Mo1 S1 Te1 [R3m, rhombohedral]
functional: DFT-LDA
hole mass (harmonic mean over directions): 0.853 m_e